DFT results

Compound	Space group	Functional	Result	observed
BPSe2S2	P-4	r2SCAN+rVV10	volume 20.5 Å³/atom	-
K$_4$GeO$_4$ (potassium orthogermanate)	No. 2	r²SCAN	density 2.95 g/cm³; energy above competing phases -61 meV/atom; cohesive energy 3.89 eV/atom	-
Tl$_2$ZnSiO$_4$	No. 146	r²SCAN	formation energy -1.85 eV/atom	-
In$_4$AsP$_2$Sb strained by −1.3%	-	golden rule with model ε(q) on k·p from HSE with spin-orbit coupling, exact exchange interpolated by composition	log10 of the direct electron Auger coefficient Cn -28.04 cm⁶/s; log10 of the direct hole Auger coefficient Cp -28.08 cm⁶/s	-
Rb$_2$AgCl$_3$	No. 62	r²SCAN	electronic permittivity by r2SCAN 2.73	-
ScNiP	No. 62	r²SCAN	formation energy -1.28 eV/atom	-
Ba2MgSi2O7	P-421m	r²SCAN	volume 15.2 Å³/atom	-
Y$_2$HgSe$_4$	No. 2	a learned potential, on a structure that the potential relaxed and DFT didn't	volume by a learned potential, on a structure that it relaxed and DFT didn't 28.44 Å³ per atom; formation energy by a learned potential, on a structure that it relaxed and DFT didn't -1.596 eV per atom; energy above rivals by a learned potential, on a structure that it relaxed and DFT didn't 49 meV per atom	-
BaPt$_2$	No. 191	GGA-PBE	density 11.06 g/cm³; cohesive energy 5.07 eV/atom; states at Fermi level 0.16 per eV per atom	-
MnFeP$_4$	No. 10	r²SCAN	largest atomic moment 1.21 μB; size of the spin polarisation at Fermi level 100 %	-
InAlS$_3$	No. 62	r2SCAN+rVV10	energy above competing phases 8 meV/atom	-
Mg$_2$NbIr$_3$Sb$_3$	No. 44	r²SCAN	net magnetic moment 0.00 μB/atom	-
SrUO4	R-3m	r²SCAN	volume 13.7 Å³/atom	-
Σ5(310) grain boundary in copper with co-segregated boron and niobium	-	VASP (PBEsol)	work of separation 3.91 J/m²; segregation energy -1.59 eV per solute; embrittling potency -0.660 eV per solute	-
Cs$_3$As$_2$Cl$_9$	No. 160	HSE	calculated band gap 3.68 eV	-
molybdomenite (lead selenite)	-	vdW-DF3-opt2	calculated band gap 2.89 eV	band gap = 3.17 eV